Simulation summary

InBi in F-43m / LDA / average DOS within approximately ±0.4 eV of the Fermi level 0.118 states/eV per atom
Ga3AlSbAs3 in P3m1 / HSE06 / bulk modulus 67 GPa
CdZr in P4/nmm / PBEsol / mean atomic volume 21.0 Å³ per atom
Cd2Zn2S3Se in Cmm2 / WC / mean atomic volume 22.6 Å³ per atom